{"compound": "tetragonal LaAgCd10", "space_group": "I41/amd", "system": "element: La", "method": "a learned potential, harmonic, on a structure that the potential relaxed and DFT didn't", "minimum optical mode frequency at Γ from a machine-learning force field (MLFF, imaginary modes negative) [cm-1]": 20, "highest zone-centre mode wavenumber from an ML force field neglecting LO/TO splitting [cm-1]": 174, "minimum phonon frequency over cell-doubling q-points with a machine-learned interatomic potential (negative values denote imaginary frequencies) [cm-1]": 8, "imaginary soft-mode frequency from an ML potential (most negative value, 0 if none) [cm-1]": 0, "highest phonon wavenumber calculated with a machine-learning force field [cm-1]": 174, "average phonon frequency from a machine-learning interatomic potential [cm-1]": 95}